Simulation summary

(11-20)-oriented SnPbMgS₃ surface (P3m1, #156), 5.9 Å film by HISS -> EA 3.9 eV
(100)-oriented AgKSe surface (P4/nmm, #129), 13.3 Å film by DFT (PBEsol) -> EA 3.0 eV
AgGaO2 (Pna21), (010) surface, 10.6 Å film by DFT (PBEsol) -> EA 6.0 eV
(11-20)-oriented BeNaP surface (P-6m2, #187), 14.6 Å film by mTASK -> EA 2.2 eV
HgTeSe₂ (C2/m, #12), two-dimensional structure, 5 layers by MVS -> EA 4.3 eV
(11-20)-oriented HgCaBr₂ surface (R-3m, #166), 8.3 Å film by DFT (PBEsol) -> EA 2.8 eV
(11-20)-oriented AlInSb₂ surface (R3m, #160), 11.2 Å film by r²SCAN+rVV10 -> EA 4.1 eV
(010)-oriented Nb₂LaO₆ surface (C2/m, #12), 8.1 Å film by DFT (PBEsol) -> EA 3.2 eV